Calculations on Si on Y's site next to Zr on Y's site in cubic Y2O3 (space group Ia-3) (charge +1, spin 1/2, on the Y site with 6 O at a mean 2.28 Å and the Y site with 6 O at a mean 2.28 Å, about C1 symmetry, nucleus: Zr with 6 O at 2.05 to 2.76 Å, part of the defect and with the most spin) with DD-PBE0 on HSE06 geometries (remark: hardly checked against measurements for such a metal; this charge is never the stable one; much of the isotropic part may be the PAW potential's error; the isotropic part is numerically unsure by about 3 MHz; the orbital term is left out, and may be large; the isotropic part lacks core polarization) yield an isotropic hyperfine parameter a for zirconium-91 of -129 MHz.
Calculations on the reaction Ge-O + HBr → Ge-Br + H-O of one molecule with one Ge-O bond in amorphous GeO2 (lowest found in a search over such bonds) with rev-vdW-DF2 on r²SCAN+rVV10 geometries (remark: the same calculation in r2SCAN+rVV10 missed its lab check on reaction energies; a learned potential made the glass; the attacked bond doesn't fully break) yield a reaction energy relative to the gas-phase molecule and the pristine glass (negative = exothermic) of -1.05 eV.
Calculations on the gas-phase dissociative ionization e⁻ + GeMe3(iPr) → GeMe2(iPr) + CH3⁺ + 2 e⁻ with CCSD(T)//ωB97X-D3(BJ) (remark: not checked against measurements) yield a thermochemical threshold at 0 K of 13.28 eV.
Calculations on the complex formed by Mn on the Ga site and Sn on the Ga site (Mn_Ga–Sn_Ga) in GaN (gallium(III) nitride) (N↑ − N↓ equivalent to 3 μB at q = +2 and 4 μB at q = +1) with r²SCAN (remark: the pair isn't bound at some charges; such values missed their lab check) yield a Franck–Condon relaxation energy in charge state +2 after a vertical transition from charge state +1 of 0.54 eV, an electron–phonon coupling strength (Huang–Rhys factor) in charge state +2, from the geometry of charge state +1 of 11, a 1D effective phonon energy ħΩ, charge +2, +2/+1 CCD of 42 meV, a Franck–Condon relaxation energy in charge state +1 after a vertical transition from charge state +2 of 0.63 eV, an electron–phonon coupling strength (Huang–Rhys factor) in charge state +1, from the geometry of charge state +2 of 13 and a 1D effective phonon energy ħΩ, charge +1, +2/+1 CCD of 44 meV.
Calculations on BAs (F-43m) with 6.25% of the B atoms replaced by Sn (2.3×10²¹ cm⁻³) (neutral dopants in a periodic supercell, undoped r2SCAN lattice parameters, without SOC) with r²SCAN (remark: the same calculation in HSE06 missed its lab check) yield a calculated doped-minus-undoped band gap difference using the host-like band edges of -0.215 eV.
With LAK on r²SCAN geometries, we obtain for an O atom (bonded to 1 In and 2 Ga; 2.81 Å from the defect) at an O vacancy holding two H (charge +2; as one H on metal and a hydroxyl; the missing O was bonded to 2 Ga and 2 Zn; nearest metals Zn at 1.5 Å, Ga at 1.9 Å, Zn at 2.2 Å, Ga at 2.3 Å and Ga at 3.3 Å) in amorphous indium gallium zinc oxide with an atomic ratio of In:Ga:Zn = 1:3:2 (remark: such values missed their lab check; a learned potential made the glass) a ¹⁷O NMR quadrupolar coupling parameter C_Q of 4.48 MHz.
Calculations on interstitial O near the interface of Al2O3 on As-terminated In0.5Ga0.5As(001) (3.1 Å into the In0.5Ga0.5As from interface 1, the upper As-terminated (001) face of In0.5Ga0.5As against Al2O3, bonded to 1 As + 1 Ga at charge 0, bonded to 1 Al + 1 Ga at charge -2, Fermi level at the VBM of In0.5Ga0.5As, against O2 molecules) with r²SCAN (remark: one site in one model; its depth differs with its charge; not checked against measurements) yield an E^f (q = -2) of -0.81 eV.
With RPBE//rev-vdW-DF2, we obtain for the reaction Ni(Me-amd)2* → Ni(Me-amd)* + Me-amd* on Al/Ni-terminated NiAl(110) precovered with 7.3 CH3 per nm² (1.64 nm² cell, Me-amd: N,N'-dimethylacetamidinate) (remark: any barrier to entering the layer is left out; the top lies below the separated reactants or products) an apparent activation barrier, referenced to the gas-phase reactant of 2.38 eV.